compound, space group, theory, formation energy [eV/atom]
Sc3PtSi3, Pnma, DFT-r2SCAN, -1.05
Li2BaI4, I-42d, DFT-r2SCAN, -1.66
Rh2Pt7, P-31m, r2SCAN+rVV10, -0.01
LiTl4F5, I4/m, r2SCAN+rVV10, -2.15